[DFT (PBEsol)] monoclinic K2Ba2GaBO6 (Cm) (remark: doubtful: the cell and its end members may not have kept one structure): energy of mixing from KBaBO3 and KBaGaO3 in the C2/m structure = 31.09 meV/atom